With r2SCAN, we obtain for an O vacancy with added 2 H near the interface of amorphous Al2O3 on amorphous SiO2 (2.1 Å into the amorphous Al2O3 from interface 1) (remark: one site in one model; this method missed its lab check) a relaxed O-H bond length, charge +2 of 0.998 Å, a harmonic O-H stretching-mode wavenumber (q = +2) of 3135 cm-1, an O-H stretching-mode wavenumber including anharmonicity, charge state +2 of 2791 cm-1, a harmonic ν̃(O–D) for defect charge +2 of 2282 cm-1 and an anharmonic O-deuterium stretching vibrational frequency in the +2 charge state of 2103 cm-1.
Calculations on V_O–2H complex near the interface of a-HfO2 on a-InGaZnO4 (depth in a-HfO2 = 0.0 Å, relative to interface 1) with r2SCAN (remark: one site in one model; the passivant doesn't stay bonded at the defect; its depth differs with its charge; this method missed its lab check) yield a relaxed O-H bond length, charge +4 of 0.982 Å, a harmonic O-H stretching-mode wavenumber (q = +4) of 3382 cm-1, an O-H stretching-mode wavenumber including anharmonicity, charge state +4 of 3090 cm-1, a harmonic ν̃(O–D) for defect charge +4 of 2462 cm-1 and an anharmonic O-deuterium stretching vibrational frequency in the +4 charge state of 2309 cm-1.
Calculations on the oxygen dangling bond (two aluminum neighbors) with added hydrogen close to the interface of amorphous Al2O3 on single-layer MoS2 (depth in a-Al2O3 = 1.8 Å, relative to interface 1) with r²SCAN+rVV10 (remark: one site in one model; this method missed its lab check) yield a relaxed O-H bond length, charge 0 of 0.969 Å, a harmonic O-H stretching-mode wavenumber (q = 0) of 3694 cm-1, an O-H stretching-mode wavenumber including anharmonicity, charge state 0 of 3505 cm-1, a harmonic ν̃(O–D) for defect charge 0 of 2690 cm-1 and an anharmonic O-deuterium stretching vibrational frequency in the 0 charge state of 2589 cm-1.
With r2SCAN, we obtain for an O vacancy with added NH near the a-SiO2/a-InGaZnO4 interface (depth in a-InGaZnO4 = 3.3 Å, relative to interface 1) (remark: one site in one model; the passivant doesn't stay bonded at the defect; this method missed its lab check) a relaxed O-H bond length, charge +4 of 0.968 Å, a harmonic O-H stretching-mode wavenumber (q = +4) of 3737 cm-1, an O-H stretching-mode wavenumber including anharmonicity, charge state +4 of 3569 cm-1, a harmonic ν̃(O–D) for defect charge +4 of 2721 cm-1 and an anharmonic O-deuterium stretching vibrational frequency in the +4 charge state of 2631 cm-1.
With r2SCAN, we obtain for a Ge dangling bond (backed by two Ge and one O) with added OH near the interface of Al2O3 on Ge(001) (0.8 Å beneath the top (001) surface of Ge in contact with Al2O3, interface 1) (remark: one site in one model; the passivant also bonds to other atoms; this method missed its lab check) a relaxed O-H bond length, charge 0 of 0.965 Å, a harmonic O-H stretching-mode wavenumber (q = 0) of 3769 cm-1, an O-H stretching-mode wavenumber including anharmonicity, charge state 0 of 3594 cm-1, a harmonic ν̃(O–D) for defect charge 0 of 2744 cm-1 and an anharmonic O-deuterium stretching vibrational frequency in the 0 charge state of 2650 cm-1.
Calculations on an O vacancy with extra H and F, near the a-Al2O3/a-In3GaZn2O8 interface (depth in a-Al2O3 = 0.4 Å, relative to interface 1) with r2SCAN (remark: one site in one model; this method missed its lab check) yield a relaxed O-H bond length, charge +2 of 0.974 Å, a harmonic O-H stretching-mode wavenumber (q = +2) of 3602 cm-1, an O-H stretching-mode wavenumber including anharmonicity, charge state +2 of 3417 cm-1, a harmonic ν̃(O–D) for defect charge +2 of 2622 cm-1 and an anharmonic O-deuterium stretching vibrational frequency in the +2 charge state of 2524 cm-1.
Calculations on a Si dangling bond (backed by two N and one O) with added OH near the interface of Si2N2O on Si(001) (3.5 Å into the amorphous Si2N2O from interface 1) with r2SCAN (remark: one site in one model; this method missed its lab check) yield a relaxed O-H bond length, charge 0 of 0.971 Å, a harmonic O-H stretching-mode wavenumber (q = 0) of 3522 cm-1, an O-H stretching-mode wavenumber including anharmonicity, charge state 0 of 3251 cm-1, a harmonic ν̃(O–D) for defect charge 0 of 2564 cm-1 and an anharmonic O-deuterium stretching vibrational frequency in the 0 charge state of 2421 cm-1.
With r2SCAN, we obtain for an O vacancy with added H and F near the interface of amorphous Al2O3 on amorphous InGaZnO4 (2.4 Å into the amorphous InGaZnO4 from interface 1) (remark: one site in one model; this method missed its lab check) a relaxed O-H bond length, charge +2 of 0.998 Å, a harmonic O-H stretching-mode wavenumber (q = +2) of 3076 cm-1, an O-H stretching-mode wavenumber including anharmonicity, charge state +2 of 2688 cm-1, a harmonic ν̃(O–D) for defect charge +2 of 2239 cm-1 and an anharmonic O-deuterium stretching vibrational frequency in the +2 charge state of 2039 cm-1.
With r2SCAN, we obtain for V_O–H complex near the a-HfO2/a-InGa3Zn2O8 interface (depth in a-HfO2 = 2.0 Å, relative to interface 1) (remark: one site in one model; the passivant doesn't stay bonded at the defect; this method missed its lab check) a relaxed O-H bond length, charge +3 of 0.989 Å, a harmonic O-H stretching-mode wavenumber (q = +3) of 3265 cm-1, an O-H stretching-mode wavenumber including anharmonicity, charge state +3 of 2941 cm-1, a harmonic ν̃(O–D) for defect charge +3 of 2377 cm-1 and an anharmonic O-deuterium stretching vibrational frequency in the +3 charge state of 2208 cm-1.
With r2SCAN, we obtain for Ge_In with added H near the a-HfO2/a-In2O3 interface (depth in a-In2O3 = 3.1 Å, relative to interface 1) (remark: one site in one model; this method missed its lab check) a relaxed O-H bond length, charge +4 of 0.978 Å, a harmonic O-H stretching-mode wavenumber (q = +4) of 3510 cm-1, an O-H stretching-mode wavenumber including anharmonicity, charge state +4 of 3278 cm-1, a harmonic ν̃(O–D) for defect charge +4 of 2556 cm-1 and an anharmonic O-deuterium stretching vibrational frequency in the +4 charge state of 2433 cm-1.
Calculations on Mg_Zn with added H near the a-HfO2/a-InGaZn4O7 interface (depth in a-InGaZn4O7 = 2.3 Å, relative to interface 1) with r2SCAN (remark: one site in one model; this method missed its lab check) yield a relaxed O-H bond length, charge +1 of 0.980 Å, a harmonic O-H stretching-mode wavenumber (q = +1) of 3387 cm-1, an O-H stretching-mode wavenumber including anharmonicity, charge state +1 of 3089 cm-1, a harmonic ν̃(O–D) for defect charge +1 of 2466 cm-1 and an anharmonic O-deuterium stretching vibrational frequency in the +1 charge state of 2309 cm-1.
With r2SCAN, we obtain for Ti_Ga with added H near the a-Al2O3/a-InGa3Zn2O8 interface (depth in a-InGa3Zn2O8 = 2.2 Å, relative to interface 1) (remark: one site in one model; this method missed its lab check) a relaxed O-H bond length, charge +2 of 0.993 Å, a harmonic O-H stretching-mode wavenumber (q = +2) of 3212 cm-1, an O-H stretching-mode wavenumber including anharmonicity, charge state +2 of 2904 cm-1, a harmonic ν̃(O–D) for defect charge +2 of 2338 cm-1 and an anharmonic O-deuterium stretching vibrational frequency in the +2 charge state of 2176 cm-1.